Computed values

crystal & space group & case & method & result \\
\hline
Cd1 Na2 S2 & #156 & - & DFT-PBEsol & hole mass (harmonic mean over directions) 0.430 m_e; shear modulus (Hill average) 16.09 GPa; Young's modulus (Hill average) 41.68 GPa; elastic constant C11 68.05 GPa; elastic constant C12 35.91 GPa \\
Ba2 Ir1 N1 Zn1 & #123 & under uniaxial strain of +2% in the [110] direction & DFT-PBEsol & lowest optical phonon at the zone centre (negative if imaginary) 14.58 cm⁻¹ \\
B1 Ga3 P4 & #115 & - & GFN1-xTB (tight binding) & lowest optical phonon at the zone centre (negative if imaginary) 73.93 cm⁻¹ \\
Li2 Si1 Te3 & #9 & - & DD-r2SCANH+SOC & calculated band gap 2.45 eV \\